First-principles data

Ti-doped Zn₂SnO₄ (P₄₁₂₂) with 3.12% of the Zn sites substituted (7.7×10²⁰ cm⁻³), neutral dopant in a periodic supercell, site coordinated by 6 O, undoped r2SCAN lattice parameters, without SOC by r2SCAN meta-GGA (remark: not checked against measurements) -> average position of the lowest majority-spin Ti d state in the conduction band above E_VBM 2.70 eV, lower band edge of the lowest majority-channel Ti d resonance in the conduction band with respect to the VBM 2.67 eV, top of the lowest Ti d level in the majority-spin channel of the conduction band above the valence band maximum 2.73 eV, occupancy of the lowest majority-spin Ti d level in the conduction band 99 %, share on Ti of the lowest majority-spin Ti d level in the conduction band 80 %